compound	system	theory	remark	net Mo growth per cycle (200 °C) [atoms/nm²]	net Si growth per cycle (200 °C) [atoms/nm²]	net Mo growth per cycle (300 °C) [atoms/nm²]	net Si growth per cycle (300 °C) [atoms/nm²]	net Mo growth per cycle (400 °C) [atoms/nm²]	net Si growth per cycle (400 °C) [atoms/nm²]
thermally activated (plasma-free) ALD of Mo3Si on Mo3Si(110) with Si termination, half-cycles in the order MoF5, SiH3N(CH3)2	doses: 10 Pa for 2 s then 100 Pa for 10 s, with 5 s purges	a mean-field microkinetic model on rev-vdW-DF2 (worse than guessing on published processes)	this model missed its lab check; growth from the precursor alone may be false; some by-products' volatility is assumed; saturation is unsure, as dense layers rebuild the surface; by-products leave only because the model's crowding weakens their binding; self-limited growth, off the film's composition, with solid C favoured; the amount may depend on the film's assumed reach	8.8	18	14	29	17	35